First-principles data

| Formula | Case | Functional | Result |
|---|---|---|---|
| the gas-phase protolysis WO2Cl2 + HBr → WO2BrCl + HCl | - | ωB97X-D3(BJ) | internuclear separation of the reacting W–Cl bond in the first reactant 2.25 Å; Mayer bond order in reactant 1 of the W–Cl bond involved in the reaction 1.09; W partial charge in the first reactant (Hirshfeld scheme) 0.78 e; bond distance d(H–Br) (reactant 2, reacting bond) 1.42 Å; Mayer bond order of the reacting H-Br bond in the second reactant 0.99 |
| gas-phase reaction WCl<sub>6</sub> + H<sub>2</sub>O<sub>2</sub> → W(OOH)Cl<sub>5</sub> + HCl | - | ωB97X-D3(BJ) | internuclear separation of the reacting W–Cl bond in the first reactant 2.27 Å; Mayer bond order in reactant 1 of the W–Cl bond involved in the reaction 1.17; W partial charge in the first reactant (Hirshfeld scheme) 0.57 e; bond distance d(H–O) (reactant 2, reacting bond) 0.97 Å; Mayer bond order of the reacting H-O bond in the second reactant 0.98 |
| transition state for gas-phase ligand exchange between WO2Cl2 and GeH4 to give WH(O)2Cl and GeH3Cl | singlet pathway | ωB97X-D3(BJ) | interatomic distance R(W-Cl) of the cleaving bond 2.49 Å; Mayer bond index of the breaking W···Cl bond 0.58; interatomic distance R(Ge-H) of the cleaving bond 1.82 Å; Mayer bond index of the breaking Ge···H bond 0.38; incipient W–H bond distance 1.79 Å; Mayer bond order of the forming W-H bond 0.50 |
| protonolysis reaction W(OH)Cl5(g) + H2O(g) → W(OH)2Cl4(g) + HCl(g) | - | ωB97X-D3(BJ) | internuclear separation of the reacting W–Cl bond in the first reactant 2.27 Å; Mayer bond order in reactant 1 of the W–Cl bond involved in the reaction 1.16; W partial charge in the first reactant (Hirshfeld scheme) 0.63 e; bond distance d(H–O) (reactant 2, reacting bond) 0.96 Å; Mayer bond order of the reacting H-O bond in the second reactant 1.00 |